Calculated properties

Task: estimate the r²SCAN result for GaHf2In4 (#127).
Answer: Drude plasma frequency 3.39 eV, square root of the mean-square Fermi velocity 5.08 ×10⁵ m/s, product of resistivity and mean free path 22.9 ×10⁻¹⁶ Ω m², minimum unscreened plasma frequency 2.24 eV, maximum plasma frequency 4.95 eV and resistivity scaling figure of merit ρλ for the best axis 10.9 ×10⁻¹⁶ Ω m²